Simulation summary

Q: What does WC give for PbBi [P6̄m2, No. 187] (remark: doubtful: it includes the strain energy of another functional's geometry)?
A: The E_f is 0.04 eV atom⁻¹.

Task: estimate the PBEsol result for Ti₂Hf₃Nb₂C₇ [Imm2, No. 44].
Answer: E_f -0.89 eV atom⁻¹

Task: estimate the LDA result for Al₆Se₅S [Cm, No. 8] (remark: doubtful: it includes the strain energy of another functional's geometry).
Answer: E_f -0.72 eV atom⁻¹

Q: What does SevenNet-l3i5 (machine-learned potential) give for RhCu₂Al₂ [R3m, No. 160]?
A: The E_f is -0.24 eV atom⁻¹.

Q: What does RPBE give for TiNbAlC [P6̄m2, No. 187] (remark: doubtful: it includes the strain energy of another functional's geometry)?
A: The E_f is -0.67 eV atom⁻¹.

Q: What does MACE-MPA-0 (machine-learned potential) give for ZnHg₄S₅ [I4̄m2, No. 119]?
A: The E_f is -0.26 eV atom⁻¹.

Task: estimate the PBE result for Ti₂WCr₂B₅ [R3̄m, No. 166].
Answer: E_f -0.29 eV atom⁻¹

Q: What does RPBE give for Y₂MnCoPb₂ [P4̄m2, No. 115]?
A: The E_f is -0.17 eV atom⁻¹.

Q: What does LDA give for CrMoCSi [R3m, No. 160] (remark: doubtful: it includes the strain energy of another functional's geometry)?
A: The E_f is -0.17 eV atom⁻¹.

Task: estimate the PET-OMat-S (machine-learned potential) result for Pd₄InBi [P6̄m2, No. 187].
Answer: E_f -0.34 eV atom⁻¹

Task: estimate the PBE result for PbCdSe₂ [Pmn2₁, No. 31].
Answer: E_f -0.51 eV atom⁻¹

Q: What does r2SCAN give for SnGe2Se3 [I4/mmm] (remark: doubtful: it includes the strain energy of another functional's geometry)?
A: The E_f is -0.21 eV atom⁻¹.